Simulation summary

According to r2SCAN, a (101) slab of MnP-type FeAs (Pnma, orthorhombic) has a WF of 4.9 eV.
At the r2SCAN+D4 level, a (011) slab of orthorhombic HfAsSe (Immm, orthorhombic) shows a WF of 5.0 eV.
At the r2SCAN level, a (130) slab of orthorhombic Cr₃GaC (chromium gallium carbide) (Cmcm, orthorhombic) shows a WF of 4.6 eV.
According to r2SCAN, a (102) slab of monoclinic VNbAsP (P2₁/m, monoclinic) has a WF of 4.0 eV.
At the r2SCAN level, the (310) surface of MgIn (I41/a) shows a WF of 3.9 eV.
According to r2SCAN, a (110) slab of tetragonal Mn-Pt compound MnPt₂ (P4/mmm, tetragonal) has a WF of 4.9 eV.
According to r2SCAN, the (10-11) surface of ZrMn2Ru3 (P-3m1) has a WF of 4.0 eV.
According to PBEsol, a (0001) slab of rhombohedral Ti-Mo-Fe compound Ti₂MoFe₆ (R3̄m, rhombohedral) has a WF of 3.5 eV.
At the r2SCAN level, a (011̄8) slab of rhombohedral Sc₃B₄C (R3̄m, rhombohedral) shows a WF of 3.7 eV.
At the r2SCAN level, a (101̄3) slab of hexagonal Zr₃O (zirconium oxide) (P6₂22, hexagonal) shows a WF of 3.5 eV.
At the r2SCAN level, a (012) slab of orthorhombic Hf₂Si (hafnium silicide) (Pnma, orthorhombic) shows a WF of 3.6 eV.
At the r2SCAN level, a (105) slab of tetragonal V-Pd-Au compound V₅Pd₂Au₄ (I4/mmm, tetragonal) shows a WF of 3.9 eV.
At the PBEsol level, a (110) slab of orthorhombic Li₂FeN₂ (lithium iron nitride) (Ibam, orthorhombic) shows a WF of 2.7 eV.
According to r2SCAN, the (310) surface of Ni3InN (Pm-3m) (no spin) has a WF of 4.6 eV.
According to r2SCAN, a (101̄2) slab of hexagonal Nb₃VN₄ (niobium vanadium nitride) (P6₃/mmc, hexagonal) has a WF of 3.7 eV.
At the PBEsol level, the (111) surface of Hf2Co2H (Cmce) shows a WF of 3.8 eV.
According to r2SCAN, a (114) slab of tetragonal Co-Ni-Ga compound CoNi₆Ga (P4/mmm, tetragonal) has a WF of 4.9 eV.
According to r2SCAN, a (101̄2) slab of trigonal Hf₂Ti₃N₄ (hafnium titanium nitride) (P3̄m1, trigonal) has a WF of 2.8 eV.
According to r2SCAN, a (110) slab of orthorhombic LaVMnB₆ (lanthanum vanadium manganese boride) (Imm2, orthorhombic) has a WF of 3.4 eV.
At the r2SCAN level, the (100) surface of YTi4Mn2 (I4/mmm) shows a WF of 3.5 eV.
At the r2SCAN level, a (114) slab of tetragonal NiTh₄N₄ (nickel thorium nitride) (I4/mmm, tetragonal) (spin-unpolarized) shows a WF of 2.2 eV.
According to r2SCAN, a (110) slab of orthorhombic Ta-Mn-Al compound TaMnAl (Cmcm, orthorhombic) has a WF of 4.2 eV.
According to r2SCAN+rVV10, the (001) surface of Mn2HgSn (C2/m) has a WF of 4.3 eV.
According to r2SCAN, a (210) slab of cubic Nb-Ni-Al compound Nb₆NiAl (Pm3̄, cubic) has a WF of 4.2 eV.